Simulation summary

With LDA+U, we obtain for Cl6MnPt [R-3] a magnetization M of 0.00 μB per atom. Calculations on GeO8SiZr2 [I-4m2] with PBEsol yield a lowest zone-center optical phonon frequency (negative if imaginary) of 113.2 1/cm, an orientationally averaged electronic relative permittivity ε_r,∞ of 4.354, a mean long-wavelength refractive index of 2.087 and a birefringence (n_e − n_o) of 0.080. With r2SCAN, we obtain for HfS2Se2V [C2/m] a magnetization M of 0.18 μB per atom. Calculations on ScSiTi [P4/nmm] with r2SCAN yield an electrical resistivity at 300 K of 43.7 μΩ·cm. With PBEsol, we obtain for HfInMg2Rh4 [P4/mmm] a single-crystal elastic constant C44 of 90.86 GPa, a Hill-averaged Poisson ratio of 0.291, a longitudinal wave velocity of the polycrystalline aggregate of 5.170 km/s, a v_t (polycrystal) of 2.809 km/s and a θ_D^el of 374.4 K. Calculations on A15 V3Si [Pm-3n] with r2SCAN-L yield a density of states N(E) averaged over approximately E_F ± 0.2 eV of 1.529 states/eV per atom. With r2SCAN, we obtain for Cd3Mg2Te5 [R3m] a theoretical density of 4.903 g/cm3, a mean nearest-neighbour (NN) spacing of 2.818 angstrom, a unit-cell edge length a of 4.614 angstrom, a cell length c of 56.42 angstrom and an avg. NN distance at the Mg site (4 neighbors) of 2.808 angstrom. Calculations on LiS (lithium disulfide) [P-1] with AFQMC yield an E_coh per atom of 3.443 eV atom⁻¹. With r2SCAN, we obtain for BGaP2 [R3m] (+1% biaxial strain parallel to (0001)) a perpendicular strain ε_⊥ along the (0001) normal of -0.322 %. With WC, we obtain for BrFSn [P4/nmm] a computed band-gap energy of 1.81 eV. Calculations on BaCdSnO4 [Pmc21] with PBEsol yield a formation energy of -1.84 eV atom⁻¹. With r2SCAN, we obtain for GaIn5P4Sb2 [C222] a hole conductivity effective mass (directional harmonic mean) of 0.096 mₑ. Calculations on Al2As6BGa3 [P3m1] with LDA yield an average volume per atom of 20.9 Å3/atom. With LDA, we obtain for Cd2OTe [I-42d] a density of states N(E) averaged over approximately E_F ± 0.2 eV of 0.123 states/eV per atom. Calculations on AgCd2Fe [P4/mmm] (+2% biaxial strain parallel to (001)) with r2SCAN-L yield an average volume per atom of 17.8 Å3/atom. With SevenNet-l3i5 (machine-learned potential), we obtain for Ta2ZnAl [I4/mmm] a bulk modulus B of 169 GPa. With HSE06, we obtain for HgZn4Te5 [I-4m2] a formation energy of -0.54 eV atom⁻¹. With PBEsol, we obtain for CdMgSe3Zn [P63mc] a formation energy of -0.79 eV atom⁻¹. Calculations on Cr2Mn [Cmcm] with r2SCAN yield a unit-cell edge length a of 2.808 angstrom, a unit-cell parameter b of 11.88 angstrom, a cell length c of 3.976 angstrom, a theoretical density of 7.963 g/cm3, a mean nearest-neighbour (NN) spacing of 2.399 angstrom and a minimum first-shell coordination distance d_min of Mn of 2.420 angstrom. Calculations on HfSi2C3 [P3m1] with HSE06 yield an average volume per atom of 12.1 Å3/atom. With vdW-DF-C09, we obtain for 1T-niobium diselenide (under +1.8% shear between [11-20] and [0001]) a density of states N(E) averaged over approximately E_F ± 0.2 eV of 0.578 states/eV per atom, an average electron speed at the Fermi level of 4.826 10⁵ m/s, a total energy per atom referenced to zero strain of 0.452 meV per atom and a tangential stress of 0.411 GPa. With r2SCAN, we obtain for Cu2NiSc3 [P4/mmm] an electrical resistivity at 300 K of 21.1 μΩ·cm. Calculations on AlAsGa3Sb3 [Pmm2] with PET-OMAD-S (machine-learned potential) yield an average volume per atom of 27.0 Å3/atom. Calculations on GaAl3P3Sb [Amm2] with r2SCAN yield an average volume per atom of 22.5 Å3/atom. Calculations on AsBaO6SrY [F-43m] with PBEsol yield a static dielectric constant ε_0 of 27.5. With PET-MAD-S 1.6 (machine-learned potential), we obtain for AlAs3Ga2InSb [Amm2] (+1.5% biaxial strain parallel to (001)) a total energy per atom referenced to zero strain of 3.078 meV per atom and an average in-plane stress (tensile positive) of 1.265 GPa. Calculations on Ag2GaBSSe3 [P1] with r2SCAN yield an average volume per atom of 21.0 Å3/atom. With DD-RSH-CAM, we obtain for CsNa2RhCl6 [R-3] (on the lattice of CsAg2RhCl6) a computed band-gap energy of 6.76 eV. Calculations on BeGa2Te3Se [P1] with B3LYP+SOC yield a Voigt–Reuss–Hill shear modulus of 24.46 GPa, a Young's modulus (Voigt–Reuss–Hill average) of 59.52 GPa, a Γ-point frequency of the computational cell's topmost phonon branch of 432.6 1/cm, a Hill-averaged Poisson ratio of 0.217, a longitudinal wave velocity of the polycrystalline aggregate of 3.673 km/s and a v_t (polycrystal) of 2.209 km/s. Calculations on Cs2PdO2 [Cmc21] with HSE06 yield a computed E_g (direct) of 2.444 eV and a hole conductivity effective mass (directional harmonic mean) of 2.030 mₑ. With r2SCAN, we obtain for MgSn2 [R32] (on the lattice of MgIn2) (remark: doubtful) a density of states N(E) averaged over approximately E_F ± 0.2 eV of 0.442 states/eV per atom, an ω_p ∥ c of 6.662 eV and a ρλ along the c-axis of 11.02 10⁻¹⁶ Ω m². With HSE06, we obtain for CGa3GeN3 [Pm] (under an applied pressure of 1.5 GPa) a computed E_g (direct) of 3.296 eV.